DFT results

* In4Si (#11): r²SCAN crystal density 6.25 g cm⁻³, atomization energy per atom 2.84 eV per atom, DOS at the Fermi level 0.32 per eV per atom